First-principles data

At the HSE06 level, Al3Co2Mg in P4/mmm (fixed MgRu2Al3 cell) shows a net spin moment of 0.31 Bohr magnetons per atom. At the HLE17 level, Co2GaY3 in P4/mmm (biaxial ε∥ = -0.75%, (001) plane) (remark: doubtful) shows a net spin moment of 0.17 Bohr magnetons per atom. According to r2SCAN, MgPt2Ti2 in Immm has a net spin moment of 0.27 Bohr magnetons per atom. According to mBEEF, ScPtCo2 in P4/mmm (at 10 GPa) has a net spin moment of 0.69 Bohr magnetons per atom.